At the transition-state theory on r²SCAN+rVV10 level, the reaction O-[C6H15Si]* + MoCl5 → O-MoCl4* + [C6H15Si]Cl at a full inhibitor layer of (tert-butyl)(dimethylamino)dimethylsilane (bound by SiMe2(tBu)(NMe2) + H* → SiC6H15* + C2H7N; 2.1 per nm²) on amorphous SiO2 with 4.1 OH per nm² (1.45 nm² cell, gas at 10 Pa) (remark: not checked against measurements; a higher saddle may lie on the way; one patch of a glass that a learned potential made; the slab has a lower form; with estimated vibrations) shows a log10 of the prefactor of the reaction from the adsorbed state in s⁻¹ (400 °C) of 11.4 and a log10 of the rate constant of the reaction from the adsorbed state in s⁻¹ (400 °C) of -11.7.
At the transition-state theory on r²SCAN+rVV10 level, the reaction [S]* + Hf(OtBu)4 → OtBu* + [S]Hf(OtBu)3* (Hf(OtBu)4 = tetrakis(tert-butoxo)hafnium) at a full inhibitor layer of butanethiol (bound by BuSH → C4H9* + S* + ½ H2; 2.7 per nm²), less one molecule per cell, on bare W(110) surface (in-plane cell area 1.48 nm², pressure of the gas 10 Pa) (remark: not checked against measurements; from a constrained structure, not a true saddle; with estimated vibrations) shows a log10 of the prefactor of the reaction from the adsorbed state in s⁻¹ (250 °C) of 9.7 and a log10 of the rate constant of the reaction from the adsorbed state in s⁻¹ (250 °C) of 0.0.
According to transition-state theory on r²SCAN+rVV10, the reaction N-H* + Ru(tmm)(CO)3 → N-Ru(CO)3(tmm·H)* (Ru(tmm)(CO)3 = tricarbonyl(trimethylenemethane)ruthenium) at a full inhibitor layer of butyltrihydroxysilane (bound by Si(nBu)(OH)3 + NH2* → SiC4H11O3* + NH3; 3.4 per nm²) on amorphous Si3N4 with 4.3 NH2 and 4.3 NH per nm² (1.16 nm² cell, gas at 10 Pa) (remark: not checked against measurements; from a constrained structure, not a true saddle; its edge-sharing tetrahedra may be unusually reactive; one patch of a glass that a learned potential made; the slab has a lower form; with estimated vibrations) has a log10 of the prefactor of the reaction from the adsorbed state in s⁻¹ (250 °C) of 13.2 and a log10 of the rate constant of the reaction from the adsorbed state in s⁻¹ (250 °C) of -28.2.
At the transition-state theory on r²SCAN+rVV10 level, the reaction Ru(EtCp)2 → Ru(EtCp)* + EtCp* (Ru(EtCp)2 = bis(ethylcyclopentadienyl)ruthenium) on bare Ru(0001) (1.01 nm² cell, gas at 10 Pa) (remark: this method missed its lab check on sticking probabilities; a higher saddle may lie on the way; a structure isn't fully relaxed; crowded by its periodic images; the adsorbed molecule has a nearly broken bond; with estimated vibrations) shows a log10 of the prefactor of the reaction from the adsorbed state in s⁻¹ (250 °C) of 13.0 and a log10 of the rate constant of the reaction from the adsorbed state in s⁻¹ (250 °C) of -2.3.
At the transition-state theory on r²SCAN+rVV10 level, the reaction O-H* + MoO2Cl2 → O-MoO2Cl* + HCl at a full inhibitor layer of 1-octanethiol (bound by OctSH + OH* → C8H17S* + H2O; 4.5 per nm²), less one molecule per cell, on amorphous Al2O3 with 7.2 OH/nm² (in-plane cell area 1.11 nm², pressure of the gas 10 Pa) (remark: not checked against measurements; one patch of a glass that a learned potential made; the slab has a lower form; with estimated vibrations) shows a log10 of the prefactor of the reaction from the adsorbed state in s⁻¹ (400 °C) of 13.2 and a log10 of the rate constant of the reaction from the adsorbed state in s⁻¹ (400 °C) of 6.5.
According to transition-state theory on r²SCAN+rVV10, the reaction Mo(NtBu)2(NMe2)2 → Mo(NtBu)(NMe2)2* + NtBu* (Mo(NtBu)2(NMe2)2 = bis(tert-butylimido)bis(dimethylamido)molybdenum) at a full inhibitor layer of butanal (bound by butanal → C4H7O* + ½ H2; 5.9 per nm²) on bare Mo(110) (1.54 nm² cell, gas at 10 Pa) (remark: not checked against measurements; a structure isn't fully relaxed; a surface atom is drawn up, over an unknown barrier; from a constrained structure, not a true saddle; its electronic state is in doubt; the inhibitors move aside, over an unknown barrier; with estimated vibrations) has a log10 of the prefactor of the reaction from the adsorbed state in s⁻¹ (250 °C) of 9.5 and a log10 of the rate constant of the reaction from the adsorbed state in s⁻¹ (250 °C) of -48.3.
At the transition-state theory on r²SCAN+rVV10 level, the reaction Ta(NMe2)5 → C10H29N5Ta* + H* (by C-H scission, with the H going to the surface's N; Ta(NMe2)5 = pentakis(dimethylamido)tantalum) on bare TiN(100) (1.16 nm² cell, gas at 10 Pa) (remark: this method missed its lab check on sticking probabilities; crowded by its periodic images; with estimated vibrations) shows a log10 of the prefactor of the reaction from the adsorbed state in s⁻¹ (250 °C) of 14.9 and a log10 of the rate constant of the reaction from the adsorbed state in s⁻¹ (250 °C) of 5.6.